Calculated properties

HSE06 predicts that NaLi2Rh3S6 (R-3) (+1.6% uniaxial strain along [0001], other dimensions held) has a calculated direct gap Eg,dir of 2.162 eV, a directionally averaged hole effective mass (harmonic mean) of 1.514 m0, an energy relative to the unstrained structure of 1.234 meV per atom and a uniaxial stress (tension positive) of 1.492 GPa.